1. CrPt5P (space group P4/mmm), spins alternating (001) planes: r2SCAN-L density of states within about 0.4 eV of the Fermi level 0.731 states/eV per atom, largest spin moment on one atom 3.196 μB
2. In12C2P3N (space group P1), +2.4% biaxial strain in the (001) plane: r²SCAN density of states within about 0.4 eV of the Fermi level 0.247 states/eV per atom, energy relative to the unstrained cell 6.253 meV/atom, mean in-plane stress, positive in tension 2.060 GPa
3. HfSi5C3Ge3 (space group P3m1): r²SCAN (remark: doubtful) density of states within about 0.4 eV of the Fermi level 0.278 states/eV per atom
4. Co2AlSi (space group Fm-3m), spins alternating (110) planes: OFR2 density of states within about 0.4 eV of the Fermi level 0.729 states/eV per atom, largest spin moment on one atom 0.142 μB, energy relative to the ferromagnetic start 81.57 meV per Co atom
5. Ru2Ir9Co (space group P4/mmm), +2.4% biaxial strain in the (001) plane: r²SCAN density of states within about 0.4 eV of the Fermi level 0.900 states/eV per atom, spin polarisation near the Fermi level -2.53 %
6. C14H12N2Se4 (space group P-1): r2SCAN+D3(BJ) density of states within about 0.4 eV of the Fermi level 0.091 states/eV per atom
7. Ni8AuInSn2 (space group P3m1): r²SCAN density of states within about 0.4 eV of the Fermi level 0.798 states/eV per atom
8. Hf2MnPt9 (space group P4/mmm): GGA-PBEsol density of states within about 0.4 eV of the Fermi level 0.517 states/eV per atom, spin polarisation near the Fermi level 22.86 %, shear modulus (Hill average) 107.6 GPa, Young's modulus (Hill average) 282.6 GPa, elastic constant C11 352.4 GPa, elastic constant C12 203.2 GPa
9. Sr3Au2Zn2As4 (space group P-3m1): TM density of states within about 0.4 eV of the Fermi level 0.108 states/eV per atom
10. Pt3AuBi8 (space group R-3): BEEF-vdW density of states within about 0.4 eV of the Fermi level 0.419 states/eV per atom
11. Co2NiGa (space group P4/mmm), spins 90° spiral: GGA-PBEsol density of states within about 0.4 eV of the Fermi level 1.375 states/eV per atom, largest spin moment on one atom 1.223 μB, energy relative to the parallel start 45.94 meV per Co atom
12. MnVO4 (space group Pmc21): r²SCAN density of states within about 0.4 eV of the Fermi level 0.239 states/eV per atom, spin polarisation near the Fermi level 97.51 %, largest spin moment on one atom 2.757 μB
13. Ti3RuCoCu (space group I4/mmm), +0.75% biaxial strain in the (001) plane: r²SCAN density of states within about 0.4 eV of the Fermi level 0.757 states/eV per atom, spin polarisation near the Fermi level 20.35 %, largest spin moment on one atom 1.452 μB, energy relative to the unstrained cell 0.943 meV/atom, mean in-plane stress, positive in tension 1.545 GPa
14. Zr2TiV6Mn3 (space group Immm), +1% uniaxial strain along [001], other dimensions held: GGA-PBEsol density of states within about 0.4 eV of the Fermi level 1.077 states/eV per atom, energy relative to the unstrained cell 1.394 meV/atom, uniaxial stress, positive in tension 3.000 GPa
15. Hf2WNi4Ge4 (space group Immm): HISS density of states within about 0.4 eV of the Fermi level 0.344 states/eV per atom
16. MnCoFe6Pt2Ni6 (space group Cm): HISS density of states within about 0.4 eV of the Fermi level 0.222 states/eV per atom, spin polarisation near the Fermi level -22.92 %, largest spin moment on one atom 4.028 μB
17. Y2LuHf3Ir6 (space group Immm): TASK density of states within about 0.4 eV of the Fermi level 0.546 states/eV per atom
18. VFe5S8 (space group Pm), at 20 GPa: r²SCAN density of states within about 0.4 eV of the Fermi level 0.489 states/eV per atom
19. HfRhP (space group Pnma), +3% biaxial strain in the (001) plane, other dimensions held: GGA-PBEsol (remark: doubtful) density of states within about 0.4 eV of the Fermi level 0.250 states/eV per atom
20. ordered MoIn0.5Ga0.5O4 (space group Imm2), at 2.5 GPa: MN15-L density of states within about 0.4 eV of the Fermi level 0.194 states/eV per atom, spin polarisation near the Fermi level 99.36 %, largest spin moment on one atom 1.428 μB
21. Nb6Cr5Ni (space group Immm), -1.2% uniaxial strain along [001]: r²SCAN density of states within about 0.4 eV of the Fermi level 0.903 states/eV per atom, energy relative to the unstrained cell 0.797 meV/atom, uniaxial stress, positive in tension -1.712 GPa
22. Zr2OsCo (space group R-3m), -3% biaxial strain in the (110) plane: HISS (remark: not the ground state) density of states within about 0.4 eV of the Fermi level 0.367 states/eV per atom, largest spin moment on one atom 1.834 μB
23. Fe3Ir2PdNi6 (space group Pmm2), on the lattice of Fe3Co2PdNi6: GGA-PBEsol density of states within about 0.4 eV of the Fermi level 1.042 states/eV per atom, spin polarisation near the Fermi level -27.42 %, largest spin moment on one atom 2.874 μB
24. Pb5Si8C (space group R3m), on the lattice of Sn5Si8C: r2SCAN+rVV10 density of states within about 0.4 eV of the Fermi level 0.265 states/eV per atom